Calculated properties

* strontium zinc oxide (SrZnO2) in Pnma, orthorhombic: r2SCAN+rVV10, without spin-orbit coupling, at 300 K electron density-of-states effective mass 0.34 m_0, DOS effective mass md* for holes 6.97 m_0
* Ca16BiAl23O52 in I-4, tetragonal: hybrid DFT (HSE06) calculated band gap 3.88 eV